DFT results

| Formula | System | Method | Remark | Imaginary vibrational frequency of B in the fixed host (lowest of three modes) [cm⁻¹] | Second-highest of the three vibrational frequencies of B in the frozen host [cm^-1] | ν$_{max}$ of the three B modes (host fixed) [cm^-1] |
|---|---|---|---|---|---|---|
| an extra B atom in amorphous MoN | in one cell, at the highest saddle of the easiest endless path, with nearby atoms N 1.97, Mo 2.02, Mo 2.04, Mo 2.25, Mo 2.25, Mo 2.55 Å away | r²SCAN | a learned potential made the glass | 209 | 571 | 846 |